We ran r2SCAN on a largely disordered BaHf/HfSiO$_4$ gate stack (remark: a learned potential made the glass; this method failed its lab check) and found that its effective work function (EWF) is 3.630 eV.

When Ca(OH)$_2$(0001) grown on ML MoS$_2$ is calculated with r2SCAN+rVV10 (remark: this method missed its lab check), the film electronic permittivity (out-of-plane) is 2.49.

We ran r2SCAN+rVV10 with HSE06 band edges on ML ZrS$_3$ in contact with Sb(0001) (remark: this method failed a lab check: a barrier's change between two contacts, against spectra) and found that its Schottky barrier height for electrons is 0.143 eV and its Schottky barrier height for holes is 1.881 eV.

We ran r2SCAN+rVV10 with HSE06 band edges on a film of MoSe$_2$(0001) on SnF$_3$(110) and found that its valence band offset of the film with respect to the substrate is 2.55 eV and its conduction band offset of the film with respect to the substrate is -0.02 eV.